Relaxed structures from a DFT study of Zr on Si's site in GeSi3 (P-4m2)

They can include metastable forms and reference structures, such as a clean host or a free molecule. Learned potentials proposed many of the starting structures, and made any amorphous part.

A periodic cell (Ge12Si35Zr), relaxed in r2SCAN with forces of up to 0.26 eV/Å left:
48
Lattice="-3.8855 -7.7711 -5.4926 3.8855 -7.7711 5.4926 -7.7711 3.8855 5.4926" pbc="T T T"
Si -5.851 -5.864 -2.78
Si -1.919 -9.758 -2.701
Si -1.881 -11.789 -1.419
Si -5.851 -7.763 -1.399
Si -1.929 -7.772 -1.436
Si -5.972 -3.861 -1.304
Si -1.824 -3.899 -1.323
Ge -3.875 -7.776 -0.035
Ge -7.897 -3.904 0.057
Ge -3.901 -3.904 0.06
Si -3.841 -9.743 1.316
Si 0.005 -9.617 1.367
Si -7.787 -5.875 1.411
Si -3.915 -5.878 1.426
Si -0.017 -5.784 1.384
Si -7.772 -1.937 1.418
Si -3.872 -1.927 1.395
Si 0.039 -1.696 1.393
Zr -0.046 -11.845 2.528
Si -5.771 -9.786 2.641
Si -1.949 -5.826 2.736
Si -9.734 -1.974 2.696
Si -5.82 -1.993 2.737
Si -1.915 -1.908 2.722
Si -1.974 -9.658 2.775
Si -5.872 -5.928 2.783
Si -5.839 -11.709 3.991
Si -5.875 -7.94 4.073
Si 1.947 -7.782 4.065
Si -1.957 -7.746 4.112
Si -5.808 -3.947 4.06
Si -1.909 -3.876 4.05
Si -5.813 -0.038 4.065
Ge -7.748 -11.325 5.371
Ge 0.045 -3.929 5.44
Ge -7.767 -3.805 5.43
Ge -7.755 -8.624 5.45
Ge -3.925 -7.797 5.474
Ge 0.012 -7.774 5.472
Ge -3.862 -3.912 5.454
Ge -3.889 -0.036 5.497
Ge -7.682 0.14 5.561
Si -3.899 -5.857 6.86
Si -0.015 -5.841 6.877
Si -3.884 -1.99 6.86
Si -1.951 -5.894 8.191
Si -5.852 -2.002 8.169
Si -5.805 -5.821 8.266

A periodic cell (Ge12Si35Zr, charge -2, atomic moments summing to 0.9 μB), relaxed in r2SCAN with forces of up to 0.13 eV/Å left:
48
Lattice="-3.8855 -7.7711 -5.4926 3.8855 -7.7711 5.4926 -7.7711 3.8855 5.4926" pbc="T T T"
Zr -3.036 -5.957 -3.524
Si -5.707 -5.856 -2.814
Si -1.983 -9.737 -2.723
Si -2.056 -3.85 -1.489
Si -1.897 -11.673 -1.365
Si -2.039 -7.823 -1.406
Si -5.913 -7.743 -1.411
Si -5.88 -3.943 -1.441
Ge -7.839 -3.906 -0.08
Ge -3.963 -7.789 0.019
Ge -0.072 -7.799 0.02
Ge -3.949 -3.871 -0.013
Ge -0.099 -3.793 -0.026
Ge 0.023 -11.822 0.126
Si -7.862 -1.904 1.219
Si -0.019 -5.788 1.348
Si -0.033 -9.774 1.378
Si -3.93 -9.736 1.408
Si -7.844 -5.812 1.375
Si -3.916 -5.813 1.377
Si -3.936 -1.937 1.398
Si -0.037 -1.831 1.401
Si -5.879 -9.726 2.728
Si -1.966 -9.745 2.741
Si -5.874 -5.818 2.69
Si -1.95 -5.812 2.71
Si 1.897 -5.82 2.743
Si -5.963 -1.926 2.694
Si -1.984 -1.91 2.74
Si -8.593 -1.95 3.48
Si -5.896 -11.71 4.007
Si -1.933 -7.768 4.03
Si -5.923 -7.749 4.037
Si -5.921 -3.884 4.038
Si -5.917 0.027 4.045
Si 1.966 -7.775 4.069
Si -1.969 -3.87 4.058
Ge -3.921 -7.719 5.361
Ge -3.947 -3.88 5.442
Ge -7.754 -11.505 5.481
Ge 0.008 -7.781 5.456
Ge -0.01 -3.897 5.472
Ge -3.974 -0.003 5.479
Si -3.91 -5.832 6.836
Si 0.06 -5.848 6.865
Si -3.946 -1.951 6.869
Si -1.926 -5.848 8.146
Si -5.855 -5.804 8.197

A periodic cell (Ge12Si35Zr, charge -1, atomic moments summing to 0.4 μB), relaxed in r2SCAN with forces of up to 0.19 eV/Å left:
48
Lattice="-3.8855 -7.7711 -5.4926 3.8855 -7.7711 5.4926 -7.7711 3.8855 5.4926" pbc="T T T"
Si -5.837 -5.85 -2.788
Si -1.924 -9.755 -2.704
Si -1.89 -11.78 -1.428
Si -5.848 -7.751 -1.402
Si -1.923 -7.767 -1.444
Si -1.844 -3.923 -1.354
Si -5.961 -3.884 -1.3
Ge -3.867 -7.781 -0.036
Ge -7.892 -3.897 0.04
Ge -3.898 -3.92 0.078
Si -3.848 -9.748 1.323
Si 0.004 -9.609 1.364
Si -7.788 -5.868 1.404
Si -3.909 -5.885 1.427
Si -0.011 -5.78 1.377
Si -7.778 -1.948 1.421
Si -3.871 -1.936 1.399
Si 0.038 -1.713 1.394
Zr -0.033 -11.817 2.555
Si -5.781 -9.781 2.651
Si -1.943 -5.838 2.736
Si -9.742 -1.992 2.669
Si -5.822 -1.987 2.734
Si -1.914 -1.905 2.725
Si -1.974 -9.674 2.77
Si -5.865 -5.93 2.774
Si -5.853 -11.709 3.991
Si -1.908 -3.877 4.039
Si -5.887 -7.927 4.079
Si -1.958 -7.766 4.112
Si 1.977 -7.787 4.077
Si -5.809 -3.945 4.056
Si -5.824 -0.036 4.07
Ge -7.726 -11.306 5.419
Ge 0.041 -3.935 5.441
Ge -7.768 -3.803 5.432
Ge -7.778 -8.55 5.479
Ge -3.925 -7.802 5.479
Ge 0.021 -7.787 5.468
Ge -3.858 -3.916 5.451
Ge -3.892 -0.037 5.493
Ge -7.716 0.141 5.548
Si -3.898 -5.857 6.862
Si -0.003 -5.855 6.874
Si -3.888 -1.991 6.86
Si -1.944 -5.894 8.188
Si -5.853 -2.005 8.177
Si -5.799 -5.808 8.256

A periodic cell (Ge12Si35Zr, charge +1, atomic moments summing to 0.6 μB), relaxed in r2SCAN:
48
Lattice="-3.8855 -7.7711 -5.4926 3.8855 -7.7711 5.4926 -7.7711 3.8855 5.4926" pbc="T T T"
Si -1.944 -9.69 -2.744
Si -5.993 -5.837 -2.596
Si -1.979 -11.637 -1.417
Si -5.86 -7.798 -1.334
Si -1.93 -7.791 -1.346
Si -5.856 -3.867 -1.34
Si -1.93 -3.867 -1.34
Ge -3.888 -11.656 0.028
Ge -3.89 -7.77 0.025
Ge 0.006 -7.755 0.039
Ge -7.789 -3.874 0.047
Ge -3.885 -3.872 0.023
Ge 0.009 -3.907 0.043
Zr -0.035 -13.612 1.27
Si -3.892 -9.713 1.425
Si -7.769 -5.835 1.427
Si -3.867 -5.817 1.413
Si -0.007 -5.835 1.448
Si -3.875 -1.95 1.443
Si -0.02 -9.695 1.453
Si -0.005 -1.977 1.458
Si -7.748 -1.939 1.45
Si 1.925 -9.755 2.739
Si -5.804 -5.797 2.728
Si -5.839 -9.72 2.754
Si -1.964 -9.719 2.778
Si -1.946 -5.832 2.779
Si 1.932 -5.843 2.778
Si -5.809 -1.945 2.775
Si -1.947 -1.945 2.786
Si -9.59 -1.936 2.873
Si -5.795 -11.69 4.066
Si -1.944 -7.78 4.119
Si 1.894 -7.817 4.072
Si -5.785 -7.746 4.056
Si -5.828 -3.89 4.12
Si -1.944 -3.89 4.123
Si -5.831 -0.006 4.122
Ge -7.759 -7.519 5.336
Ge -7.776 3.609 5.332
Ge -3.887 -7.781 5.513
Ge -0.002 -7.797 5.517
Ge -3.89 -3.894 5.516
Ge -3.911 -0.027 5.546
Si -3.911 -5.841 6.91
Si -0.032 -5.845 6.904
Si -3.908 -1.965 6.937
Si -1.959 -5.864 8.226

A periodic cell (Ge12Si35Zr, charge -3, atomic moments summing to 0.4 μB), relaxed in r2SCAN with forces of up to 0.12 eV/Å left:
48
Lattice="-3.8855 -7.7711 -5.4926 3.8855 -7.7711 5.4926 -7.7711 3.8855 5.4926" pbc="T T T"
Zr -3.739 -5.959 -3.908
Si -6.001 -5.797 -2.653
Si -1.949 -11.631 -1.522
Si -5.852 -7.757 -1.419
Si -1.85 -7.779 -1.394
Si -5.874 -3.848 -1.393
Si -1.86 -3.79 -1.345
Ge -3.853 -7.745 -0.05
Ge -3.867 -3.862 -0.025
Ge -7.803 -3.848 0.014
Si -0.001 -9.854 1.343
Si -3.872 -9.702 1.33
Si 0.019 -5.837 1.341
Si -7.762 -5.815 1.376
Si -3.858 -5.805 1.355
Si -7.697 -1.908 1.39
Si -3.837 -1.929 1.386
Si 0.04 -1.778 1.364
Si -5.805 -9.709 2.68
Si -1.938 -9.726 2.706
Si -9.699 -5.76 2.717
Si -5.791 -5.804 2.701
Si -1.91 -5.822 2.711
Si 1.918 -5.842 2.712
Si -5.768 -1.922 2.727
Si -1.892 -1.894 2.714
Si -9.351 -1.873 2.991
Si 1.902 -7.825 3.947
Si -5.794 -11.679 3.964
Si -5.831 -7.762 4.003
Si -1.922 -7.779 4.025
Si -5.822 -3.878 4.046
Si -1.921 -3.858 4.013
Si -5.814 0.015 4.062
Ge -7.8 -7.87 5.366
Ge -3.881 -7.77 5.437
Ge 0.031 -7.783 5.444
Ge -3.866 -3.882 5.45
Ge 0.024 -3.875 5.431
Ge -7.724 -3.953 5.543
Ge -3.882 -0.019 5.515
Ge -7.712 0.087 5.571
Si -3.899 -5.832 6.837
Si -0.014 -5.834 6.821
Si -3.905 -1.964 6.879
Si -5.845 -5.888 8.167
Si -1.934 -5.857 8.159
Ge -3.896 -3.903 10.74

A periodic cell (Ge12Si35Zr, charge -4), relaxed in r2SCAN with forces of up to 0.11 eV/Å left:
48
Lattice="-3.8855 -7.7711 -5.4926 3.8855 -7.7711 5.4926 -7.7711 3.8855 5.4926" pbc="T T T"
Si -5.979 -5.836 -2.648
Si -1.99 -11.623 -1.526
Si -5.872 -7.783 -1.389
Si -5.885 -3.878 -1.393
Si -1.87 -7.81 -1.345
Si -1.876 -3.819 -1.327
Ge -3.873 -7.767 -0.006
Ge -7.808 -3.855 0.037
Ge -3.88 -3.873 -0.002
Ge 0.039 -7.839 0.1
Ge 0.043 -3.806 0.111
Si -0.017 -9.865 1.377
Si -3.897 -9.721 1.374
Si -7.784 -5.819 1.405
Si -3.878 -5.817 1.383
Si -0.01 -5.83 1.392
Si -7.716 -1.921 1.43
Si -3.853 -1.94 1.411
Si 0.017 -1.781 1.382
Zr 0.173 -13.608 1.58
Si 1.913 -9.793 2.709
Si -5.826 -9.724 2.716
Si -1.952 -9.74 2.733
Si -9.722 -5.756 2.728
Si -5.804 -5.799 2.719
Si -1.934 -5.831 2.744
Si 1.897 -5.848 2.745
Si -5.774 -1.929 2.745
Si -1.903 -1.919 2.738
Si -9.351 -1.919 3.037
Si -5.838 -11.677 4.018
Si -5.842 -7.757 4.011
Si -1.958 -7.793 4.047
Si 1.874 -7.832 3.976
Si -1.937 -3.869 4.042
Si -5.84 -3.879 4.068
Si -5.842 0.004 4.075
Ge -7.827 -7.804 5.335
Ge -3.909 -7.781 5.48
Ge -0.003 -7.784 5.477
Ge -3.88 -3.886 5.485
Ge 0.011 -3.89 5.469
Ge -3.909 -0.023 5.541
Si -3.923 -5.84 6.876
Si -0.036 -5.839 6.873
Si -3.93 -1.966 6.915
Si -1.957 -5.854 8.203
Ge -3.948 -3.861 10.819

A periodic cell (Ge24Si71Zr), relaxed in r2SCAN:
96
Lattice="7.7711 0 -10.9852 3.8855 11.6566 -5.4926 7.7711 3.8855 10.9852" pbc="T T T"
Si 9.71 7.775 -12.393
Si 9.685 11.626 -12.357
Si 13.622 11.619 -12.357
Ge 11.65 7.769 -10.991
Ge 11.653 11.659 -10.988
Si 11.643 5.831 -9.585
Si 7.766 5.868 -9.59
Si 7.766 9.707 -9.585
Si 11.653 9.717 -9.586
Si 15.526 13.586 -9.602
Zr 7.781 1.957 -9.522
Si 9.706 5.829 -8.249
Si 9.71 9.708 -8.247
Si 13.596 9.706 -8.244
Si 13.597 13.592 -8.244
Si 9.954 1.939 -8.09
Si 5.794 3.91 -6.857
Si 9.742 3.919 -6.858
Si 5.828 7.762 -6.896
Si 9.715 7.77 -6.897
Si 13.593 7.77 -6.895
Si 5.847 11.63 -6.935
Si 9.705 11.658 -6.904
Si 13.597 11.652 -6.9
Ge 3.865 3.894 -5.464
Ge 7.77 3.88 -5.494
Ge 11.674 3.906 -5.464
Ge 7.772 7.768 -5.499
Ge 11.654 7.773 -5.495
Ge 7.767 11.651 -5.5
Ge 11.649 11.664 -5.511
Ge 15.539 11.654 -5.498
Si 3.884 1.943 -4.09
Si 7.765 1.945 -4.085
Si 3.884 5.832 -4.084
Si 7.772 5.83 -4.091
Si 11.668 5.848 -4.071
Si 3.887 9.678 -4.107
Si 7.769 9.715 -4.093
Si 11.642 9.732 -4.11
Si 15.541 9.717 -4.091
Si 11.688 13.601 -4.094
Si 15.553 13.6 -4.094
Si 1.955 5.842 -2.764
Si 5.824 9.706 -2.762
Si 9.711 9.709 -2.755
Si 13.577 9.728 -2.778
Si 9.764 13.595 -2.754
Si 13.619 13.595 -2.754
Si 17.491 13.594 -2.761
Si 5.819 1.94 -2.75
Si 5.83 5.827 -2.748
Si 9.714 5.827 -2.748
Si 13.605 5.829 -2.743
Si 1.968 3.899 -1.445
Si 5.828 3.886 -1.404
Si 9.709 3.884 -1.406
Si 13.57 3.855 -1.447
Si 5.823 7.774 -1.403
Si 9.708 7.772 -1.403
Si 13.571 7.798 -1.438
Si 9.71 11.652 -1.409
Si 13.599 11.657 -1.408
Ge 15.541 7.916 -0.13
Ge 3.884 3.888 -0.007
Ge 7.769 3.883 -0.004
Ge 11.652 3.879 -0.009
Ge 7.764 7.764 -0.002
Ge 11.65 7.772 -0.005
Ge 7.784 11.618 0.017
Ge 11.654 11.651 -0.012
Ge 15.543 11.679 -0.011
Ge 15.52 15.527 0.018
Si 3.96 1.945 1.392
Si 7.736 5.827 1.401
Si 11.579 5.829 1.394
Si 7.78 9.694 1.422
Si 11.652 9.715 1.4
Si 11.651 13.596 1.397
Si 5.806 5.827 2.742
Si 9.662 5.824 2.742
Si 13.592 9.706 2.737
Si 9.689 13.571 2.714
Si 13.606 13.572 2.728
Si 9.719 9.695 2.751
Si 13.371 5.825 2.882
Si 5.823 3.886 4.086
Si 9.706 3.882 4.086
Si 9.71 7.765 4.098
Si 9.708 11.646 4.085
Ge 11.646 15.416 5.37
Ge 7.765 3.882 5.489
Ge 7.764 7.769 5.491
Ge 11.654 11.627 5.479
Si 7.766 5.829 6.893
Si 9.71 5.818 8.226
